KGdS4 [P4/nbm, #125] was studied in DFT-LDA, where its depth of absorption at 30.4 nm by TDDFT equals 40.8 nm, its depth of absorption at 58.4 nm by TDDFT equals 15.0 nm, its reflectance at 30.4 nm by TDDFT equals 0.64 %, its reflectance at 58.4 nm by TDDFT equals 6.0 % and its depth of absorption at 30.4 nm over that at 58.4 nm equals 2.7.

Ga2Al4Si5P5 [P-4m2, #115] was studied in r2SCAN meta-GGA, where its volume equals 20.6 Å³ per atom.

ArCl2 [Ibam, #72] was studied in HSE06 hybrid DFT, where its theoretical band gap equals 3.75 eV.

AgPb2InS4 [P2/m, #10] was studied in r2SCAN meta-GGA, where its density equals 6.90 g/cm³, its energy above competing phases equals 92 meV/atom, its cohesive energy equals 3.37 eV/atom and its states at Fermi level equals 0.06 per eV per atom.

Within r²SCAN+rVV10, KLi5Se3 [Imm2] is found to have a density of 2.80 g/cm³, an energy above competing phases of 163 meV/atom and a cohesive energy of 3.16 eV/atom.

Rb2LiRhBr6 [P-3m1, #164] was studied in r²SCAN, of the electrons alone, at long wavelengths, where its birefringence equals 0.046 and its refractive index equals 1.899.

BiNbHTe [R3m, #160] was studied in r2SCAN meta-GGA, where its density equals 8.28 g/cm³, its cohesive energy equals 3.59 eV/atom and its states at Fermi level equals 0.284 per eV per atom.

Nb2CSe2 [P-3m1] was studied in vdW-DF3-opt2, where its formation energy equals -0.85 eV per atom.